First-principles data

[HSE06] corundum (Al2O3), Mg–Zn complex (Mg_Al–Zn_Al), charge -1, spin 1/2, about C1 symmetry, nucleus: Zn with 6 O at 1.92 to 2.13 Å, part of the defect, 2.08 Å from the atom with the most spin (remark: HSE06, which gave the structure, may spread the hole too far): quadrupole coupling constant of ⁶⁷Zn = 26.7 MHz, η_Q = 0.14, Voronoi spin population of the atom = 0.098 electrons, s-orbital spin population in the atom's PAW sphere = -0.013 electrons, N_p↑ − N_p↓ in the atom's PAW sphere = -0.015 electrons, N_d↑ − N_d↓ in the atom's PAW sphere = 0.126 electrons